Q: What does DFT-r2SCAN give for a random mixed crystal of Ir₀.₅Rh₀.₅O₂ (P4₂/mnm)?
A: The mean sizes of spin moments in atomic spheres (Ir) is 0.08 μB and the mean sizes of spin moments in atomic spheres (Rh) is 0.10 μB.